{"formula": "Pd2ThO4", "sg": "I41/a", "xc": "r2SCAN", "net magnetization [μB per atom]": 0.00}